DD-PBE0 on HSE06 geometries predicts that C substituting for O complexed with Sc substituting for Hf in monoclinic HfO$_2$ (charge +1, spin 1, on the O site with 3 Hf at a mean 2.08 Å, about C1 symmetry, nucleus: Hf with 6 O at 2.04 to 2.27 Å and 1 C at 2.46 Å, 2.46 Å from the atom with the most spin) (remark: the ground state is unsure) has a spin density integrated over the atom's Voronoi cell of 0.092 electrons.